Calculated properties

## cubic GaP, Si atom occupying a Ga lattice site next to a vacant Ga site, charge 0, spin 1, about Cs symmetry, nucleus: Ga with 4 P at 2.35 to 2.38 Å, 2.35 Å from the atom with the most spin, mean of 2 alike
HSE06 hybrid DFT results
net spin on the atom (in its Voronoi cell): 0.011 electrons
net s spin on the atom (in its PAW sphere): -0.003 electrons
net d spin on the atom (in its PAW sphere): 0.010 electrons

## OH- and NH-covered beta-phase Si3N4(0001) (6.0 and 6.0 per nm², respectively), surface O atom (bonded to Si, and to B of the adsorbate; accepting 2 H bonds from N; 0.1 Å below the adsorbate-free surface's top heavy atom) beside intact adsorbed BCl3, coverage 0.67 per nm²
r2SCAN ΔSCF on r2SCAN+rVV10 geometries results
remark: its lab check passed, but had no case like this; the surface is metastable, as it has a lower form; a bond of the surface opens
core-level O 1s binding energy (from the vacuum level of the adsorbate-free surface, calibrated to one measured line): 537.27 eV

## hexagonal La2O3 (P-3m1), Y on La's site, charge +1, spin 1/2, about C1 symmetry, nucleus: O with 5 La at 2.77 to 2.85 Å, 1 Y at 2.92 Å and 6 O at 2.96 to 3.14 Å, with the most spin
r2SCAN on HSE06 geometries results
quadrupole coupling eQVzz/h of ¹⁷O: -12.7 MHz
net spin on the atom (in its Voronoi cell): 0.698 electrons

## gas-phase dissociative electron attachment e⁻ + TeCl(NEt2) → Te(NEt2)⁻ + Cl
B2GP-PLYP-D3(BJ)//ωB97X-D3(BJ) results
remark: not checked against measurements
thermochemical threshold energy at 0 K: 1.08 eV

## non-crystalline In–Ga–Zn oxide with [In]:[Ga]:[Zn] = 5:1:6, O atom (bonded to 1 Ga and 3 Zn; 3.26 Å from the defect) at interstitial H (charge -1; as a hydroxyl; nearest metals Zn at 2.5 Å, Zn at 2.6 Å, Ga at 2.7 Å, In at 2.7 Å and In at 2.8 Å)
r2SCAN meta-GGA results
remark: such values missed their lab check; a learned potential made the glass; it may ionize in a larger cell; metals trap two of the electrons, and in HSE06 such forms are almost never as stable as charge +1; includes a lasting rearrangement of the glass
quadrupole coupling C_Q of ¹⁷O: -3.49 MHz
field-gradient asymmetry η: 0.78

## Si(001)-(2×1) with no spectator adsorbates around the reaction site, reaction I* + H* → HI(g) (recombinative desorption) at facing atoms of two dimer rows (Si-I and Si-H), 2.36 nm² cell
r2SCAN+rVV10 results
remark: not checked against measurements; a state with two lone dangling bonds may have a lower, spin-polarized form
reaction energy (to the separated products): 2.86 eV

## antiferrodistortive TiSrO3, F atom occupying an O lattice site next to a Mg atom occupying a Ti lattice site, charge 0, spin 1/2, on the O site with 4 Sr and 2 Ti at a mean 2.49 Å, about C1 symmetry, nucleus: O with 2 Ti at 1.92 to 2.07 Å and 2 Sr at 2.62 to 2.72 Å, 2.57 Å from the atom with the most spin
PBEsol on HSE06 geometries results
remark: this charge is never the stable one; some of the distortion may be the host's own
isotropic ¹⁷O hyperfine coupling a: -9.30 MHz
axial ¹⁷O hyperfine coupling b (A∥ = a + 2b): -22.7 MHz
quadrupole coupling eQVzz/h of ¹⁷O: -2.21 MHz
net spin on the atom (in its Voronoi cell): 0.149 electrons

## clean Ge(100)-p(2×2) surface with asymmetric dimers, Al atom (in CH3Al; bonded to C, and to 3 Ge of the surface) of the adsorbed product of the step AlMe2* → AlMe* + Me* (earlier: AlMe3 monomer dissociates at its bond to Me), coverage 0.78 per nm²
PBEsol ΔSCF on r2SCAN+rVV10 geometries results
remark: not checked against measurements; the product may have lower forms
core-level Al 2p3/2 binding-energy shift (relative to Al bonded to 3 C in gaseous AlMe3): -1.56 eV

## 4H-SiC, Al atom occupying a Si lattice site next to a F atom occupying a C lattice site, 4H polytype, charge +1, spin 1/2, on the hexagonal site of Si and the quasi-cubic site of C, about Cs symmetry, nucleus: C with 4 Si at 1.83 to 1.90 Å, 1.83 Å from the atom with the most spin, mean of 2 alike
r2SCAN on HSE06 geometries results
remark: this charge is never the stable one; in a test radical the isotropic part was over 25% off the all-electron value
isotropic ¹³C hyperfine coupling a: 10.1 MHz
axial ¹³C hyperfine coupling b (A∥ = a + 2b): 2.60 MHz

## clean GaAs(001)-β2(2×4), reaction CCl4(g) → CCl3* + Cl* (dissociative adsorption; CCl3 goes to the As atom and Cl to the Ga atom) at a threefold atom at the trench's edge and the dimer atom that it bears (bare Ga and bare As), 2.55 nm² cell
r2SCAN+rVV10 results
remark: a carrier lies partly on the slab's underside
zero-point correction to the adsorption energy before reaction: 0.01 eV
zero-point correction to the reaction energy (from the separated reactants to the product): 0.02 eV

## reaction Ni(CH2CHCH2)(Cp)* → Ni(Cp)* + CH2CHCH2* on Ni/Si-terminated NiSi(111) precovered with 5.2 Cl per nm², 1.16 nm² cell
harmonic transition-state theory on RPBE//rev-vdW-DF2 results
remark: the layer rearranges into a higher form than its reference, and a lower one may exist; the search may have missed a lower arrangement of the layer; may be too fast, as any rise to the separated fragments isn't counted
log10 of the reaction probability per collision from the gas (300 °C, if the layer doesn't block it): -25.9

## the gas-phase ligand exchange Al(CH3)2Cl + SiH(CH3)3 → AlH(CH3)2 + SiCl(CH3)3
transition-state theory with Eckart tunneling on CCSD(T)//ωB97X-D3(BJ) results
remark: not checked against measurements
log10 of the rate constant in cm³ molecule⁻¹ s⁻¹ (100 °C, high-pressure limit): -25.8
log10 of the rate constant in cm³ molecule⁻¹ s⁻¹ (200 °C, high-pressure limit): -23.6
log10 of the rate constant in cm³ molecule⁻¹ s⁻¹ (300 °C, high-pressure limit): -22.1
log10 of the rate constant in cm³ molecule⁻¹ s⁻¹ (400 °C, high-pressure limit): -21.1

## sulfur substituted for ruthenium at the coincidence interface of RuAl(110) and oxygen-terminated alpha-quartz SiO2(0001), substituting for Ru 2.5 Å from the interface plane, one solute atom per 1.26 nm², matched at 10:6 surface cells, rotated by 0°, SiO2 strained by 1.1% and -1%
r2SCAN meta-GGA results
remark: not checked against measurements; an idealized interface, with no sites tried inside the SiO2; the partner has distorted; may not be fully relaxed; the host has moments that may be an artifact; the interface was relaxed in a higher electronic state
segregation energy from a substitutional site in bulk RuAl (negative if bound): -2.73 eV

## aqueous-phase HF attack cleaving the B–O linkage of a B(OH)2-OSi(OH)3 cluster representing borosilicate glass, no further explicit waters, etchant at 1 mol/L, associative path
ωB97M-V/SMD//B3LYP-D4 results
remark: this method missed its lab check; the change with temperature is unreliable
Gibbs energy barrier at 80 °C (largest rise from the reactants or any minimum reached first): 108.4 kJ/mol
log10 of the Eyring rate per bond in s⁻¹ (80 °C, 1 mol/L of etchant): -3.2

## wurtzite AlN, Mo atom occupying an Al lattice site, charge +1, spin 1, about C3v symmetry, nucleus: Al with 4 N at 1.87 to 1.91 Å, 3.18 Å from the atom with the most spin, mean of 6 alike
PBEsol on HSE06 geometries results
remark: the isotropic part lacks core polarization
isotropic ²⁷Al hyperfine coupling a: 11.4 MHz
axial ²⁷Al hyperfine coupling b (A∥ = a + 2b): 1.05 MHz

## non-crystalline In–Ga–Zn oxide with [In]:[Ga]:[Zn] = 3:1:1, O atom (bonded to 3 In and 1 Zn; 3.30 Å from the defect) at interstitial H (charge -1; as a hydroxyl; nearest metals In at 2.7 Å, In at 2.7 Å, In at 2.7 Å, In at 2.8 Å and Ga at 3.1 Å)
LAK on r2SCAN geometries results
remark: such values missed their lab check; a learned potential made the glass; metals trap two of the electrons, and in HSE06 such forms are almost never as stable as charge +1; includes a lasting rearrangement of the glass
quadrupole coupling C_Q of ¹⁷O: -1.49 MHz

## Cs adatom on free-standing 1T-phase PtSe2 monolayer with a single Pt monovacancy
rev-vdW-DF2 on r2SCAN+rVV10 geometries results
remark: not checked against measurements
barrier to pass through the sheet from where it lands (from above): 2.15 eV
barrier to pass through the sheet from where it lands (from below): 2.42 eV

## reaction chd* → cyclo[CH2CHCHCHCHCH]* + H* on Ir(111) precovered with 1.9 (Cp) per nm², 1.61 nm² cell, chd: 1,3-cyclohexadiene
rev-vdW-DF2 results
remark: this method missed its lab check on clean surfaces' barriers; the layer has a lower arrangement that the search missed; the clean surface's cell may differ in width
energy of the transition state less that on the clean surface, both relative to the gas: 0.54 eV

## tetragonal (P42/nmc) Hf0.5Zr0.5O2 with Ga on 6.25% of the cation sites and P on 6.25% of the cation sites, stress-free, one quasi-random Hf14Zr14Ga2P2O64 cell
DFT (PBEsol) results
remark: the same calculation in r2SCAN+rVV10 missed its lab check; the tetragonal cell is distorted, and is tetragonal only on average
mean static permittivity (at fixed strain): 31.1
lowest principal static permittivity (at fixed strain): 20.9
middle principal static permittivity (at fixed strain): 32.6
highest principal static permittivity (at fixed strain): 39.8

## the reaction WF6(g) + 3/2 (CH3)3CNH2(g) → W(s) + 9/8 CH3C(CH2)CH3(g) + 3/2 HCN(g) + 6 HF(g)
ωB97M(2) with measured sublimation enthalpies results
remark: the same calculation in ωB97M-V missed its lab check
reaction enthalpy at 298 K: 6.11 eV

## Mo(N(CH3)2)4 adsorbed on Mo(110) precovered with 14.3 Zn per nm², 1.75 nm² cell
RPBE//rev-vdW-DF2 results
remark: the same calculation in rev-vdW-DF2 missed its lab check on clean surfaces
adsorption energy (negative if bound): -0.12 eV

## gas-phase dissociative electron attachment e⁻ + In(OH)(Me-amd)2 → In(Me-amd)2⁻ + OH, Me-amd: N,N'-dimethylacetamidinato
PBE0-D3(BJ)//ωB97X-D3(BJ) results
remark: not checked against measurements
thermochemical threshold energy at 0 K: 2.48 eV

## amorphous In-Zn oxide (In:Zn = 1:1), O atom (bonded to 1 In and 2 Zn; 3.03 Å from the defect) at interstitial H (charge +1; as a hydroxyl; nearest metals Zn at 2.3 Å, Zn at 2.3 Å, Zn at 2.6 Å, Zn at 2.9 Å and In at 3.0 Å)
r2SCAN meta-GGA results
remark: not checked against measurements; a learned potential made the glass; without the cell's charged background, about 0.2 eV higher per unit of positive charge; with the core hole its sign may differ
initial-state O 1s binding-energy shift (relative to its element's mean in the defect-free film): -0.03 eV
initial-state O 1s binding-energy shift (relative to the same atom without the defect): 0.03 eV

## amorphous oxide of In and Ga in the atomic ratio 2:1, In atom (bonded to 5 O; 3.18 Å from the defect) at interstitial H (charge -1; as H on metal; nearest metals Ga at 1.7 Å, In at 1.9 Å, Ga at 3.0 Å, In at 3.2 Å and In at 3.4 Å)
r2SCAN meta-GGA results
remark: such values missed their lab check, which had only other elements; a learned potential made the glass; the structure isn't a minimum in HSE06; usually not the lowest form at this charge
quadrupole coupling C_Q of ¹¹⁵In: -258 MHz
field-gradient asymmetry η: 0.48